First-principles data

crystal & space group & case & theory & electronic density of states near the Fermi level (within about 0.2 eV) [states/eV per atom] \\
\hline
Hf2ScN & #194 & under uniaxial strain of +2.4% in the [11-20] direction, other dimensions fixed & r²SCAN+SOC & 0.774 \\
ScMoSnN & #187 & - & DFT-HSE06 & 0.307 \\
AgZnSbO4 & #82 & in the AgZnPO4 lattice & DFT-PBEsol & 0.241 \\
Au3Ag2 & #12 & (001)-plane biaxial strain: +1.2% & DFT (LDA) & 0.258 \\